We ran GGA-PBEsol on anatase TiO2:Ga,Ta (1 Ga and 1 Ta at Ti sites, 16-formula-unit cell) (zero-stress geometry, most favorable configuration found, SG Pmm2, directions from the ideal anatase cell, a ≤ b) (remark: not checked against measurements) and found that its cell parameter a is 3.773 angstrom, its b is 3.776 angstrom, its c-axis length is 9.628 angstrom and its formula-unit volume is 34.29 Å³. When (2,4-dimethylpentadienyl)(ethylcyclopentadienyl)ruthenium adsorbed on methylated amorphous SiO2 with 2.8 × 10¹⁴ Si-CH3/cm² and 1.4 × 10¹⁴ OH/cm² (SiOCH model) (lateral cell area: 1.45 nm²) is calculated with transition-state theory on HSE06-D3(BJ)//r2SCAN+rVV10 (remark: not checked against measurements; one patch of a glass that a learned potential made; the slab may have a lower form), the Arrhenius desorption activation energy of the intact molecule at 250 °C is 0.91 eV, the log10(k_des/s⁻¹) for molecular desorption at 150 °C is 7.3, the log10(k_des/s⁻¹) for molecular desorption at 250 °C is 9.4, the log10(k_des/s⁻¹) for molecular desorption at 350 °C is 10.8 and the log10(k_des/s⁻¹) for molecular desorption at 450 °C is 11.8. When a Si dangling bond (backed by two N and one O) (charge 0; spin moment 1 μB; 0.7 Å into the amorphous Si3N4 from the interface; nearest its centre are Si at 0.0 Å, O at 1.6 Å and N at 1.7 Å) in a stack of SiO2 with an underlying Si3N4 layer is calculated with PBEsol on HSE06 geometries (remark: atoms' shifts narrowly missed their lab check; one small model of the interface), the initial-state N 1s binding energy shift due to the defect, for a single atom 3.5 Å from the defect centre is 0.01 eV, the initial-state O 1s binding energy shift due to the defect, for a single atom 3.7 Å from the defect centre is 0.01 eV and the initial-state Si 2p binding energy shift due to the defect, for a single atom 3.7 Å from the defect centre is 0.00 eV. When an O atom (bonded to 2 In, 1 Ga and 1 Zn; to 1 In, 1 Ga and 1 Zn without the defect; 2.54 Å from the defect) at an O vacancy holding one H (charge +1; as H on metal; the missing O was bonded to 2 In, 1 Ga and 1 Zn; nearest metals Zn at 1.8 Å, In at 2.0 Å, In at 2.1 Å, Ga at 2.8 Å and Ga at 3.5 Å) in In-Ga-Zn oxide (amorphous, 3:1:2 metal atomic ratio) is calculated with LAK on r2SCAN geometries (remark: such values missed their lab check; a learned potential made the glass), the NQCC C_Q for ¹⁷O is 3.70 MHz. When the gas-phase dissociative electron attachment e⁻ + TeHF → TeH⁻ + F is calculated with PBE0-D3(BJ)//ωB97X-D3(BJ) (remark: not checked against measurements), the reaction threshold energy from thermochemistry at 0 K is 1.29 eV. We ran PBEsol ΔSCF on r2SCAN geometries on F on O's site in tetragonal SrTiO3 (I4/mcm) (charge +1, on the O site with 2 Ti at 1.96 Å and 4 Sr at 2.67 to 2.85 Å, atom: Ti with 5 O at 1.81 to 1.98 Å and 1 F at 2.11 Å, 2.1 Å from the defect) (remark: such values missed their lab check, which had only other elements) and found that its change in titanium 2p binding energy from its perfect-crystal value is -0.03 eV. We ran r2SCAN+rVV10 on a rearranged form of amorphous Si3N4 with F and NH, after replacing 5.2 N per nm² by 3 F each (lateral cell area of 1.16 nm²) (remark: a rebuilt layer, which a real surface needn't reach; from a provisional projection; one patch of a glass that a learned potential made) and found that its initial-state average ICOHP of the back bonds to N left unbroken, for surface Si that gains 1 added F neighbours is -8.05 eV and its avg. ICOHP (Si–N back bonds, intact), after modification, surface Si bound to 1 added F is -8.29 eV. When Gd,Nb-codoped polar orthorhombic ZrO2 (Pca2₁) with 6.25% Gd and 6.25% Nb on the cation sites (fully relaxed, one Zr28Gd2Nb2O64 special quasirandom structure (SQS), single-domain, x_1 along the long axis and x_3 along P, with P referenced to fluorite) is calculated with r²SCAN (remark: not checked against measurements), the elastic stiffness constant C11 is 326 GPa, the elastic stiffness constant C22 is 373 GPa, the elastic stiffness constant C33 is 365 GPa, the elastic stiffness constant C23 is 122 GPa, the elastic stiffness constant C13 is 95 GPa and the elastic stiffness constant C12 is 124 GPa. When the reactant complex of the gas-phase oxidative addition MoCp(CO)(NO) + NH3 → MoH(NH2)Cp(CO)(NO) (S = 0) is calculated with ωB97X-D3(BJ), the nitrogen–hydrogen distance for the bond that the reaction cleaves is 1.01 angstrom, the Mayer bond order (MBO) of the N–H bond cleaved during the reaction is 0.97, the separation of the molybdenum and nitrogen atoms between which the reaction forms a bond is 2.26 angstrom, the MBO of the Mo–N bond that forms in the reaction is 0.40, the separation of the molybdenum and hydrogen atoms between which the reaction forms a bond is 2.73 angstrom and the MBO of the Mo–H bond that forms in the reaction is 0.00. We ran HISS on V_O near the a-La2O3/a-HfO2 interface (3.5 Å from interface 2 in a-La2O3, coordinated by 4 La) (remark: one site in one model; a nearby site is lower; a lower state of another sort isn't counted; includes a wider rearrangement of the stack; not converged with the cell's size; a lower structure may be missing; the same calculation in HSE06 missed its lab check) and found that its effective U for charge state +1 is 0.02 eV. When an In atom (bonded to 5 O; 2.61 Å from the defect) at an O vacancy (charge +2; the missing O was bonded to 4 In; nearest metals In at 2.1 Å, In at 2.3 Å, In at 2.6 Å, In at 2.7 Å and Zn at 3.0 Å) in non-crystalline In-Zn oxide of metal composition In:Zn = 1:1 is calculated with r²SCAN (remark: not checked against measurements; a learned potential made the glass; includes a lasting rearrangement of the glass; without the cell's charged background, about 0.2 eV higher per unit of positive charge; with the core hole its sign may differ), the initial-state In 1s core-level binding energy shift relative to the In average in the defect-free film is 0.15 eV and the initial-state contribution to the In 1s binding energy shift, referenced to the same atom with no defect present is -0.19 eV. We ran r²SCAN on Tc incorporated on the Hf sublattice in baddeleyite-type hafnia (most stable configuration of each charge state) (remark: the supercell may bias an open shell's anisotropy; not checked against measurements) and found that its minimum principal component of the elastic dipole tensor, charge state -1, Fermi level at the valence band maximum (positive for expansion) is -4.8 eV, its middle of the three eigenvalues of the elastic dipole P, charge state q = -1, Fermi level pinned at the VBM, P > 0 for expansion is 1.8 eV and its maximum principal elastic dipole, charge -1, E_F − E_VBM = 0 (positive for expansion) is 5.6 eV. We ran PBE0-D3(BJ)//ωB97X-D3(BJ) on the gas-phase reaction MoO2Br2 + Si(O)(OSiH3)2 → MoO2(OSiBr(OSiH3)2)Br (second reactant: a molecular model of a silanone, which is an Si=O; surface modeled: silica) (remark: not checked against measurements) and found that its molar reaction enthalpy Δ_rH at T = 298 K is -273.0 kJ/mol. We ran HSE06-D3(BJ)//r2SCAN+rVV10 on the etch step (*Ge)(*GeH)2GeH + HF(g) → (*GeH)2GeHF + *GeH (HF breaking the Ge-Ge back bond) on Ge(110), with one H on each top Ge atom (1.36 nm² cell) (remark: r2SCAN+rVV10 missed its lab check on barriers) and found that its activation energy from the adsorbed state is 1.86 eV, its saddle-point energy relative to the separated-reactant asymptote is 1.73 eV and its energy barrier for the reverse reaction is 1.34 eV. When the gas-phase dissociation HNEtMe → CH3NHCHCH3 + H (parent molecule: ethylmethylamine) is calculated with r2SCAN-D4//ωB97X-D3(BJ) (remark: not checked against measurements), the BDE(0 K) is 3.61 eV. When the (Li_Zn + N_O) complex in IGZO (InGaZnO4) (P2/m) (Ga and Zn ordered in rows, charge +3, spin 1/2, on the O site with 2 Ga and 2 Zn at a mean 1.99 Å, about C1 symmetry, nucleus: N with 2 O at 1.32 to 1.38 Å and 1 Li at 1.86 Å, part of the defect and with the most spin) is calculated with HSE06, the site-projected net spin of p character (PAW sphere) is 0.469 electrons. When the reaction Y-O + HF → Y-F + H-O of one molecule with one Y-O bond in non-crystalline Y2Si2O7 (one representative scissile bond (2.44 Å), attacked Y centre bound to 7 O, leaving-group O bound to 1 Si and 2 Y at 102° and 136° to the scissile bond) is calculated with PBE0-D3(BJ) on r2SCAN+rVV10 geometries (remark: a learned potential made the glass; the molecule falls apart with no barrier), the calculated HOMO–LUMO gap of the product cell at Γ is 6.70 eV. We ran r²SCAN on the (H_i + H_i) complex in hexagonal lanthana (charge +2, at a 4-fold site of O, C1 but nearly Cs symmetry, local vibrational mode: the 2nd highest of 6, shared by the defect's H and H) and found that its harmonic frequency is 3107 cm-1, its harmonic frequency with both H atoms of the defect replaced by D is 2271 cm-1 and its harmonic wavenumber after ¹⁶O → ¹⁸O isotopic substitution of one oxygen atom 0.99 Å from the defect's hydrogen is 3098 cm-1. We ran HSE06 on r2SCAN geometries on the Al PKA in aluminum oxide (Al2O3) (corundum phase, site bonded to 6 oxygen atoms, 190-atom box at 0 K, one simulation with 39.1 eV transferred to the atom, knock-on in the [0.57 0.43 -1 -0.31] direction, 3° from head-on with a bonded neighbor, initial line of flight missing the oxygen atom 1.9 Å ahead by 0.1 Å) (remark: not checked against measurements) and found that its stored energy E_stored of the displacement damage after structural relaxation is 11.22 eV. When EtSH adsorbed on hydroxylated wurtzite ZnO(0001), with 5.6 bridging OH per nm² (coverage 0.92 per nm², reacted: split into C2H5S (on Zn) and H (on O), 1 S-H bond opened) is calculated with r2SCAN+rVV10 (remark: not checked against measurements; the slab has an unscreened polarization field; other products may be lower), the reactive adsorption energy relative to the gas-phase molecule (negative = exothermic) is -1.95 eV. When ruthenium impurity atoms dissolved in diniobium nitride (Nb2N) (P-31m) (chemical potentials bounded by the elemental phases or spontaneous vacancy formation, competing compounds not considered) is calculated with r²SCAN (remark: not checked against measurements; a lower, disordered structure isn't counted; this route is in doubt), the Nb-rich equilibrium activation enthalpy of interstitial diffusion, with its most stable site as the zero of energy is 4.21 eV and the N-rich equilibrium activation enthalpy of interstitial diffusion, with its most stable site as the zero of energy is 5.79 eV. When C2H6 on the mixed aluminum/scandium-terminated Al3Sc (111) surface is calculated with r2SCAN+rVV10//rev-vdW-DF2 (remark: the same calculation in rev-vdW-DF2 missed its lab check), the adsorption energy, with more negative values meaning stronger binding is -0.31 eV and the energy of formation from CH4(g) and H2(g) is 0.49 eV. We ran harmonic transition-state theory on r2SCAN+rVV10//rev-vdW-DF2 on the dissociation of adsorbed Al(C2H5)3 into adsorbed Al(C2H5)2 and C2H5 on Cu-precovered, Al-terminated θ-CuAl2(001) (21.9 Cu/nm²) (simulation cell of 1.46 nm² in the surface plane) (remark: the same calculation in rev-vdW-DF2 missed its lab check on clean surfaces' barriers; the layer has a lower arrangement that the search missed; the surface itself rearranges; counts from the reactant's rearranged layer; the layer is metastable; may be too fast, as any rise to the separated fragments isn't counted) and found that its log10 of the fraction of gas-phase collisions with the surface that lead to reaction at 300 °C is 0.0. When a bilayer of WSSe (S-W-Se from the bottom) in AbA CbC stacking (bottom-up stacking notation, uppercase anions) is calculated with r2SCAN+rVV10 (remark: not checked against measurements), the total energy minus that of the AbA BaB stacking sequence is 19.91 meV per unit cell, the electrostatic potential jump from the vacuum below to the vacuum above is 1355.0 mV and the bottom-to-top interlayer electron transfer Δn is 2.36 ×10¹² cm⁻². We ran ωB97X-D3(BJ) on gaseous TaCl4(OAc)⁺ (doublet, cation of: (acetato)tetrachlorotantalum) and found that its most positive spin population of an individual chlorine atom from Hirshfeld analysis is 0.55 and its Hirshfeld spin population on the acetato ligand is 0.00. When interstitial H diffusion in tantalum hemicarbide (Ta2C) (P-3m1) ((001) in-plane diffusion, highest-lying saddle configuration, hydrogen neighboured by 3 Ta) is calculated with r²SCAN (remark: rough, from a coarse k-mesh), the trace of the relaxation volume tensor is 2.4 Å³. When CH2 adsorbed on Sc/Si-terminated ScSi(010) (axes c < a < b) is calculated with RPBE//rev-vdW-DF2 (remark: the same calculation in rev-vdW-DF2 missed its lab check; the program warned about an electronic state), the energy of formation from CH4(g) and H2(g) is 1.54 eV. We ran HSE06 on r2SCAN geometries on an O atom (bonded to 3 In; 1.42 Å from the defect) at interstitial H (charge +1; as a hydroxyl; nearest metals In at 2.5 Å, In at 2.6 Å, In at 2.7 Å, In at 2.7 Å and In at 2.7 Å) in amorphous In2O3 (a-In2O3) (remark: such values missed their lab check; a learned potential made the glass) and found that its NQCC C_Q for ¹⁷O is 3.33 MHz. When the reaction in which Br2 in water oxidizes the indium–arsenic bond of the InAs model cluster In(OH)2(H2O)-AsH2 (1 M etchant, +3 explicit H2O, multi-step oxidation) is calculated with ωB97M-V/SMD//B3LYP-D4 (remark: this method missed its lab check; no saddle was found, so a constrained structure stands in for it; includes the metal's uptake of water; the metal may hold too few waters), the electronic energy of the first transition state relative to the separated reactants (As-Br forms and Br-Br breaks) is -64.7 kJ/mol and the electronic energy of the second transition state relative to the separated reactants (As-Br forms and In-As breaks) is -254.0 kJ/mol. We ran RPBE//rev-vdW-DF2 on the reaction RhCl3* → RhCl2* + Cl* on Rh(111) (remark: it probably has a faster way to split; the saddle is mainly another motion than the bond's breaking) and found that its E_a from the adsorbed reactant is 0.42 eV and its transition-state energy referenced to the vapour-phase reactant is -2.68 eV. When the gas-phase protolysis TaF5 + HI → TaF4I + HF is calculated with ωB97M-V//ωB97X-D3(BJ), the κ_Eckart (highest TS, 100 °C) is 1, the κ_Eckart (highest TS, 200 °C) is 1, the κ_Eckart (highest TS, 300 °C) is 1 and the κ_Eckart (highest TS, 400 °C) is 1. When gaseous Hf(MeCp) (name: (methylcyclopentadienyl)hafnium) is calculated with ωB97X-D3(BJ), the Hirshfeld charge of the hafnium atom is 0.08 e, the Hirshfeld charge on the MeCp ligand is -0.08 e, the Hf Hirshfeld spin population is 0.82 and the Hirshfeld ρ_spin(MeCp) is 0.18.